At the harmonic transition-state theory on rev-vdW-DF2 level, the reaction Mo(CH2CHCH2)Cp(CO)* → Mo(CH2CHCH2)(Cp)* + CO* on Mo(110) (remark: this method missed its lab check on barriers) shows a log10 of the forward rate constant in s⁻¹ (200 °C) of 5.1, a log10 of the forward rate constant in s⁻¹ (300 °C) of 6.4, a log10 of the forward rate constant in s⁻¹ (400 °C) of 7.4 and a log10 of the backward rate constant in s⁻¹ (300 °C, per site at unit coverages) of 7.6. According to harmonic transition-state theory on RPBE//rev-vdW-DF2, the elementary step CHC(O)O* + O* → CC(O)O* + OH* on Ru(101̄5) has a log10 of the forward rate constant in s⁻¹ (200 °C, per site at unit coverages) of -3.1, a log10 of the forward rate constant in s⁻¹ (300 °C, per site at unit coverages) of -0.2, a log10 of the forward rate constant in s⁻¹ (400 °C, per site at unit coverages) of 1.9 and a log10 of the backward rate constant in s⁻¹ (300 °C, per site at unit coverages) of -4.7. At the harmonic transition-state theory on r²SCAN+rVV10//rev-vdW-DF2 level, the surface reaction CH₃NH₂_ads → CH₃NH_ads + H_ads on single-crystal Rh(111) (remark: the same calculation in rev-vdW-DF2 missed its lab check on barriers; the slab's lower magnetic state isn't used) shows a log10 of the forward rate constant in s⁻¹ (200 °C) of 1.1, a log10 of the forward rate constant in s⁻¹ (300 °C) of 3.2, a log10 of the forward rate constant in s⁻¹ (400 °C) of 4.8, a log10 of the backward rate constant in s⁻¹ (300 °C, per site at unit coverages) of 2.8 and a log10 of the reaction probability per collision from the gas (300 °C) of -0.9.